First-principles data

[rev-vdW-DF2] P in place of one Ti atom 4.6 Å below the Si/Ti-terminated C54-TiSi2(131) surface, axes a < b < c (remark: this method missed its lab check on pure metals): formation energy of substitutional P at the Ti site relative to PH₃(g) − 3/2 H₂(g) and Ti(s) = 3.30 eV
[HSEsol] wurtzite ZnO [P6₃mc], defect pair of H at an interstitial site and a Zn vacancy defect, lowest-energy configuration for each charge state (remark: not checked against measurements): ΔV_rel (q = +1, EF = EV) = 4.2 Å3, charge-state +1 relaxation volume, Fermi level pinned to the conduction band edge = 6.5 Å3, gradient of formation energy against tensile biaxial strain, (001) plane, charge +1, p-type limit (EF at VBM) = -83 meV/%, lowest slope of formation energy vs. tensile strain among defect orientations, uniaxial stress along [100], charge +1, Fermi level at the valence band maximum = -24 meV/%, maximum strain derivative of the defect formation energy over orientations, uniaxial tension along [100], charge state +1, Fermi level at the VBM = -21 meV/%
[r2SCAN] Ag at the Σ11 (113)[1-10] symmetric tilt grain boundary in fcc Rh, one solute atom per 0.84 nm² (remark: not checked against measurements): energy change on moving the solute from a substitutional site in bulk Rh to its most stable site on either fracture surface = -1.43 eV
[ωB97M-V//ωB97X-D3(BJ)] gaseous Rh(NO), name: nitrosylrhodium (remark: not checked against measurements; the double hybrid and the other functionals disagree): vertical IP = 8.00 eV
[r²SCAN+rVV10] Hf₀.₅Zr₀.₅O₂ in the tetragonal P42/nmc structure with Ga replacing 6.25% of the cations, charge-balanced by vacancies on 1.56% of the O sites, polar-phase (001) in-plane lattice, ε∥ = +1%, this phase in its lowest-energy epitaxial orientation, single quasirandom Hf₁₅Zr₁₅Ga₂O₆₃ supercell (remark: the tetragonal cell is distorted, and is tetragonal only on average; the atoms moved further after the cell was relaxed, which leaves some stress): effective coordination number of oxygen = 3.1, mean bond length around O = 2.112 Å
[HSE06 ΔSCF on r²SCAN+rVV10 geometries] bare Ge(100) slab with p(2×2) dimer buckling, N atom (in H8NSi3; bonded to 3 Si) of reacted trisilylamine (split into H8NSi3 (on Ge) and H (on Ge)), areal coverage of 0.78 per square nanometer (remark: its lab check passed, but had no case like this; other products may be lower): N 1s XPS binding energy referred to the vacuum level of the surface before adsorption and calibrated to a single measured peak = 402.99 eV
[DLPNO-CCSD(T)/CBS//B3LYP-D4 plus ωB97M-V/SMD solvation with no outer waters] reaction [TaO(OH)₃(H₂O)₂] + C₂H₆O₂ ⇌ [Ta(C₂H₄O₂)(OH)₃(H₂O)] + 2 H₂O in aqueous solution, ligand, in any protonation state: ethylene glycol (remark: not checked against measurements, and ωB97M-V/SMD's mean absolute error on binding constants is 8.1 log units): log K at 25 °C = 1.8
[PBEsol] h-BN-like Al₀.₆₇Sc₀.₃₃N with 16.7% Ga substitution on the cation sublattice, layers constrained to be planar, epitaxially strained to the (0001) plane of the wurtzite phase at -3% biaxial strain, single Al₂₄Sc₁₆Ga₈N₄₈ SQS (remark: not checked against measurements): ΔE relative to the wurtzite film = 455.6 meV per formula unit